Calculated properties

MnCuTe2 (P4/mmm) by GGA-PBEsol (remark: doubtful) => DOS within ~0.2 eV of E_F 0.535 states/eV per atom, mean carrier speed at the Fermi energy 6.469 10⁵ m/s
Mo3Nb2VS12, sheet, +3% biaxial strain in its plane by GGA-PBE => DOS within ~0.2 eV of E_F 0.428 states/eV per atom, E_strain 23.91 meV/atom, average in-plane stress σ_2D (+ tensile, − compressive) 3.976 N/m